Simulation summary

Crystal	Symmetry	System	Method	Remark	Result
W3Ge2Si4	Fmm2	(100) surface, 9.2 Å thin film	DFT (PBEsol)	-	mean distance to the closest neighbouring atom 2.535 Å; geometric slab thickness excluding atomic radii 7.310 Å; minimum interatomic distance 2.489 Å
BaSrCaReS6	I-4	-	PET-OMat-S (machine-learned potential)	-	average volume per atom 25 Å3/atom
Sb4Te5Se	Cm	(010) surface, 8.5 Å thin film	PBE+D3(BJ)	doubtful: it includes the strain energy of another functional's geometry	surface energy per unit area 0.5 J/m²
ZnSnO3	C2/m	-	DFT (PBE)	-	avg. distance from Zn to its 4 NNs 2.007 Å
Mn2CrO4	C2/c	Cl substituting for O (next to 2 Cr and 2 Mn), 1 in 16	DFT (r2SCAN)	-	length of lattice vector a 8.428 Å; unit-cell parameter b 8.716 Å; unit cell dimension c 5.993 Å; average nearest-neighbor distance at the 4-coordinate dopant site 2.445 Å; per-atom volume change ΔV/V_0 4.222 %
Ag3VO4	P-1	-	DFT (r2SCAN)	-	length of lattice vector a 4.988 Å; unit-cell parameter b 5.624 Å; unit cell dimension c 9.548 Å
CdHgSTe	P3m1	-	DFT (PBEsol)	-	K_0 49 GPa
Li4TaBiNb2O12	R3	-	DFT (PBE)	doubtful: it includes the strain energy of another functional's geometry	formation energy from the elements -2.2 eV atom⁻¹
LiPt2Sn	P6_3/mmc	Zn-on-Li substitution, site fraction 1/8	DFT (PBE)	-	length of lattice vector a 4.506 Å; unit cell dimension c 8.231 Å; average nearest-neighbor distance at the 14-coordinate dopant site 3.084 Å; per-atom volume change ΔV/V_0 0.177 %
Li3As	P6/mmm	(11-20) surface, 9.0 Å thin film	r2SCAN+D3(BJ)	-	EA 2.7 eV
MgCuAl2	Cmcm	Au substituting for Cu, 25% Au	r2SCAN+rVV10	-	N(E) within ~0.4 eV of E_F 0.258 states/eV per atom
W5Au3	Im-3m	-	EAM (force field)	-	highest Gamma-point phonon wavenumber of the calculated cell 190.5 cm^-1